First-principles data

Crystal & Symmetry & Functional & Result \\
\hline
Ca$_{3}$Au$_{3}$In & C2/m, no. 12 & r2SCAN & mean Bader charge on calcium atoms 1.41 e; mean Bader charge on gold atoms -1.42 e; mean Bader charge on indium atoms 0.03 e \\
RhCu$_{3}$ & C2/m, no. 12 & r2SCAN & mean Bader charge on rhodium atoms -0.32 e; mean Bader charge on copper atoms 0.11 e \\
Mg2FeRuAs2 & C2/m & r2SCAN & mean Bader charge on magnesium atoms 1.61 e; mean Bader charge on iron atoms 0.26 e; mean Bader charge on ruthenium atoms -0.70 e; mean Bader charge on arsenic atoms -1.39 e \\
AlSnF$_{5}$ & Immm, no. 71 & r2SCAN & mean Bader charge on aluminum atoms 2.65 e; mean Bader charge on tin atoms 1.72 e; mean Bader charge on fluorine atoms -0.87 e \\
Zr$_{5}$TaSi$_{4}$ & P4/m, no. 83 & r2SCAN & mean Bader charge on zirconium atoms 1.22 e; mean Bader charge on tantalum atoms 0.23 e; mean Bader charge on silicon atoms -1.59 e \\
Ca8Bi5Sb & I-4 & r2SCAN+rVV10 & mean Bader charge on calcium atoms 1.37 e; mean Bader charge on bismuth atoms -1.80 e; mean Bader charge on antimony atoms -1.95 e \\
CsTl$_{4}$Cl$_{5}$ & Immm, no. 71 & r2SCAN+rVV10 & mean Bader charge on cesium atoms 0.85 e; mean Bader charge on thallium atoms 0.73 e; mean Bader charge on chlorine atoms -0.75 e \\
BaBe$_{2}$AsP & I4mm, no. 107 & r2SCAN & mean Bader charge on barium atoms 1.37 e; mean Bader charge on beryllium atoms 1.60 e; mean Bader charge on arsenic atoms -2.23 e; mean Bader charge on phosphorus atoms -2.33 e \\
PdAgGa$_{4}$ & Fddd, no. 70 & r2SCAN & mean Bader charge on palladium atoms -0.80 e; mean Bader charge on silver atoms -0.52 e; mean Bader charge on gallium atoms 0.33 e \\
Hf$_{2}$Ir$_{5}$GaB$_{2}$ & P4/mbm, no. 127 & r2SCAN & mean Bader charge on hafnium atoms 1.96 e; mean Bader charge on iridium atoms -0.91 e; mean Bader charge on gallium atoms 0.67 e; mean Bader charge on boron atoms -0.02 e \\
Sn$_{3}$W(PO$_{4}$)$_{6}$ & R3, no. 146 & r2SCAN & mean Bader charge on tin atoms 2.81 e; mean Bader charge on tungsten atoms 3.28 e; mean Bader charge on phosphorus atoms 3.92 e; mean Bader charge on oxygen atoms -1.47 e \\
NbPd$_{2}$Pt & Pmmn, no. 59 & r2SCAN & mean Bader charge on niobium atoms 1.58 e; mean Bader charge on palladium atoms -0.37 e; mean Bader charge on platinum atoms -0.84 e \\
SrPd$_{2}$SnAs & P4/nmm, no. 129 & r2SCAN & mean Bader charge on strontium atoms 1.44 e; mean Bader charge on palladium atoms -0.63 e; mean Bader charge on tin atoms 0.20 e; mean Bader charge on arsenic atoms -0.37 e \\
Sr$_{2}$W$_{3}$O$_{10}$ & C2/m, no. 12 & r2SCAN+U & mean Bader charge on strontium atoms 1.70 e; mean Bader charge on tungsten atoms 2.97 e; mean Bader charge on oxygen atoms -1.23 e \\
ordered BaTe$_{0.8}$Se$_{0.2}$ & Immm, no. 71 & r2SCAN+rVV10 & mean Bader charge on barium atoms 1.42 e; mean Bader charge on tellurium atoms -1.41 e; mean Bader charge on selenium atoms -1.46 e \\
K$_{2}$Tl$_{2}$SnBr$_{6}$ & C2/m, no. 12 & r2SCAN+rVV10 & mean Bader charge on potassium atoms 0.84 e; mean Bader charge on thallium atoms 0.68 e; mean Bader charge on tin atoms 1.19 e; mean Bader charge on bromine atoms -0.70 e \\
Sr$_{2}$Ni & Pnma, no. 62 & r2SCAN+rVV10 & mean Bader charge on strontium atoms 0.72 e; mean Bader charge on nickel atoms -1.45 e \\
BiAs$_{3}$ & R$\bar{3}$m, no. 166 & r2SCAN+rVV10 & mean Bader charge on bismuth atoms 0.57 e; mean Bader charge on arsenic atoms -0.19 e \\
Cu12Ga3Ge & P4/mmm & r2SCAN & mean Bader charge on copper atoms -0.05 e; mean Bader charge on gallium atoms 0.24 e; mean Bader charge on germanium atoms -0.12 e \\
BaPd$_{3}$Al$_{2}$ & P6/mmm, no. 191 & r2SCAN & mean Bader charge on barium atoms 1.24 e; mean Bader charge on palladium atoms -1.39 e; mean Bader charge on aluminum atoms 1.47 e \\
Ba(SeH)F & Amm2, no. 38 & r2SCAN & mean Bader charge on barium atoms 1.61 e; mean Bader charge on hydrogen atoms -0.08 e; mean Bader charge on selenium atoms -0.67 e; mean Bader charge on fluorine atoms -0.86 e \\
Eu$_{4}$PdPt$_{3}$ & Pmm2, no. 25 & r2SCAN & mean Bader charge on europium atoms 1.33 e; mean Bader charge on palladium atoms -1.12 e; mean Bader charge on platinum atoms -1.39 e \\
Zr$_{8}$C$_{5}$ & R$\bar{3}$m, no. 166 & r2SCAN & mean Bader charge on zirconium atoms 1.39 e; mean Bader charge on carbon atoms -2.23 e \\
Cs2NaAlBi2 & Ibam & r2SCAN+rVV10 & mean Bader charge on cesium atoms 0.67 e; mean Bader charge on sodium atoms 0.78 e; mean Bader charge on aluminum atoms 1.29 e; mean Bader charge on bismuth atoms -1.71 e \\